[PET-OMat-S (machine-learned potential)] B2NP (#115): elastic constant C44 = 210.5 GPa, Poisson's ratio (Hill average) = 0.160, Vickers hardness (empirical estimate) = 29.19 GPa, longitudinal speed of sound in a polycrystal = 12.22 km/s, transverse speed of sound in a polycrystal = 7.772 km/s, elastic Debye temperature = 1240 K
[HISS] Ni3CoSi8 (#221), -0.75% axial strain in the [110] direction: computed band gap = 0.00 eV
[vdW-DF2] Sn3Si6C (#44), external pressure of 1 GPa: volume = 23.9 Å³ per atom
[DFT (r2SCAN)] Sc4NO3 (Pm-3m): electron-phonon coupling constant λ = 0.564, electrons' mean free path at 300 K = 5.461 nm
[PET-OMat-S (machine-learned potential)] B2PAs (Pmc21) (remark: without LO-TO splitting): highest zone-center phonon frequency = 753 cm⁻¹
[DFT (PBEsol)] Cu2MgGeSe3Te (#8): volume = 23.6 Å³ per atom
[PET-OMat-S (machine-learned potential)] tetragonal YC2 (#139), -1% (001) biaxial strain: lowest optical phonon at the zone centre (negative if imaginary) = 330.8 cm⁻¹
[MACE-MPA-0 (machine-learned potential)] GaFe2Ti3 (#123): lowest optical phonon at the zone centre (negative if imaginary) = 96.41 cm⁻¹
[DFT (r2SCAN)] Si (#12): computed smallest direct gap = 0.732 eV [expt.: Si (Fd-3m): smallest direct gap 3.4 eV (300 K)]
[hybrid DFT (HSE06)] In2Rh (#36), [001] axis strained by +3%, remaining dimensions unchanged: density of states within about 0.2 eV of the Fermi level = 0.273 states/eV per atom, energy relative to the unstrained cell = 8.214 meV/atom, uniaxial stress, positive in tension = 3.880 GPa
[DFT (r2SCAN)] AgSr2Ba2 (#123): density of states within about 0.2 eV of the Fermi level = 0.953 states/eV per atom, Drude plasma energy (mean over directions) = 2.452 eV, Drude plasma energy (in the basal plane) = 2.439 eV, Drude plasma energy (along c) = 2.479 eV, resistivity times mean free path, ρλ (mean over directions) = 32.02 10⁻¹⁶ Ω m², resistivity times mean free path, ρλ (in the basal plane) = 33.88 10⁻¹⁶ Ω m²
[DFT (PBEsol)] W5Ag (Cmmm): lowest optical phonon at the zone centre (negative if imaginary) = 52.09 cm⁻¹